Compound	Symmetry	Functional	Lowest Γ-point phonon frequency excluding acoustic modes (imaginary reported as negative) [cm^-1]
In3GaN2As2	Cm	DFT-PBEsol	42.89